DFT results

Compound & Symmetry & Case & Functional & Remark & Result \\
\hline
ferroelectric orthorhombic HfO$_2$ & - & aluminum incorporated on the hafnium sublattice complexed with strontium incorporated on the hafnium sublattice & DFT (r2SCAN) & the host may rearrange around Al_Hf–Sr_Hf(+3); the host may rearrange around Al_Hf(+1); the host may rearrange around Sr_Hf(+2) & binding energy of the complex ((Al$_{\mathrm{Hf}}$–Sr$_{\mathrm{Hf}}$)$^{3+}$ from Al$_{\mathrm{Hf}}^{+}$ + Sr$_{\mathrm{Hf}}^{2+}$, energy cost of separating the pair) 0.64 eV \\
quartz (SiO$_2$) & #154 & carbon incorporated on the silicon sublattice complexed with an oxygen monovacancy & hybrid DFT (HSE06) & C_Si–v_O(0) may not be converged; C_Si–v_O(0) has rearranged away from the named sites & binding energy of the complex ((C$_{\mathrm{Si}}$–V$_{\mathrm{O}}$)$^{0}$ from C$_{\mathrm{Si}}^{0}$ + V$_{\mathrm{O}}^{0}$, energy cost of separating the pair) 0.62 eV \\
monoclinic ordered Hf$_{0.5}$Zr$_{0.5}$O$_2$ & #7 & lanthanum incorporated on the hafnium sublattice complexed with yttrium incorporated on the hafnium sublattice, ordered mixed crystal & PBE0 & the host may rearrange around La_Hf–Y_Hf(+1); the host may rearrange around La_Hf(+1) & binding energy of the complex ((La$_{\mathrm{Hf}}$–Y$_{\mathrm{Hf}}$)$^{+}$ from La$_{\mathrm{Hf}}^{+}$ + Y$_{\mathrm{Hf}}^{0}$, energy cost of separating the pair) 0.84 eV \\
Si & - & substitutional sulfur complexed with nickel in an interstitial position & DFT (r2SCAN) & - & binding energy of the complex ((S$_{\mathrm{Si}}$–Ni$_{\mathrm{i}}$)$^{2+}$ from S$_{\mathrm{Si}}^{2+}$ + Ni$_{\mathrm{i}}^{0}$, energy cost of separating the pair) 0.12 eV; binding energy of the complex ((S$_{\mathrm{Si}}$–Ni$_{\mathrm{i}}$)$^{+}$ from S$_{\mathrm{Si}}^{+}$ + Ni$_{\mathrm{i}}^{0}$, energy cost of separating the pair) 0.17 eV; binding energy of the complex ((S$_{\mathrm{Si}}$–Ni$_{\mathrm{i}}$)$^{0}$ from S$_{\mathrm{Si}}^{0}$ + Ni$_{\mathrm{i}}^{0}$, energy cost of separating the pair) 0.44 eV \\